Simulation summary

| crystal | case | theory | remark | result |
|---|---|---|---|---|
| Si0.5Ge0.5(100)(2×1) with two H per dimer (one on each atom) | etch step (*Ge)2(*SiH)Ge• + SF6(g) → (*Ge)2(*SiH)GeF + SF5(g) (the dangling bond taking F from SF6), A_cell = 1.22 nm² | r2SCAN+rVV10 | not checked against measurements; one random arrangement of the alloy | energy change on adsorption of the intact reactant (negative if bound) -0.24 eV; reaction energy from separated reactants to separated products -0.57 eV; relative energy of the adsorbed product state (separated reactants = 0) -0.94 eV; desorption energy E_des of the volatile product 0.37 eV |
| amorphous In-Zn-O with In:Zn = 1:5 | O atom (bonded to 4 Zn at 1.92 to 1.97 Å), melt-quench model no. 4, without defects | HSE06 on r2SCAN geometries | such values missed their lab check; a learned potential made the glass | oxygen-17 quadrupolar coupling C_Q 1.60 MHz |